Calculated properties

Compound & Space group & Method & Remark & Formation energy per atom [eV per atom] & measured \\
\hline
In$_{2}$AlGaTe$_{6}$ & P1 & PET-MAD-S 1.6 (machine-learned potential) & - & -0.48 & - \\
La2AlInO6 & R-3 & r²SCAN & - & -3.16 & - \\
Hg2Pb5S4Se3 & R3m & BEEF-vdW & doubtful: it includes the strain energy of another functional's geometry & -0.37 & - \\
Ge$_{2}$CdS$_{2}$Te & P3m1 & PBEsol & - & -0.26 & - \\
TiSn$_{3}$S$_{6}$Se$_{2}$ & R$\bar{3}$m & PBEsol & - & -0.60 & - \\
PbSi4C5 & P3m1 & LDA & - & 0.25 & - \\
Cd$_{3}$Hg$_{2}$STe$_{4}$ & R3m & HSE06 & - & -0.47 & - \\
IrRhCdGa & F$\bar{4}$3m & r²SCAN & - & -0.25 & - \\
MgTiIrAl & F-43m & PBEsol & - & -0.65 & - \\
Li2SrGeSe2S2 & Fmm2 & AM05 & - & -1.16 & - \\
Cu5Ge & Cmmm & r²SCAN & - & 0.02 & - \\
ZrTaMo2 & Fm-3m & SCAN & - & -0.04 & - \\
SrPbAlNbO6 & F-43m & PBEsol & - & -2.71 & - \\
Sn$_{2}$GeSiO$_{8}$ & C2/m & r2SCAN+rVV10 & - & -2.10 & - \\
RbTlSe & R3m & MS0 & - & -0.76 & - \\
scheelite-type PbWO$_{4}$ & I4$_{1}$/a & HSE06 & - & -1.89 & formation enthalpy -1.938 eV/atom (stolzite) \\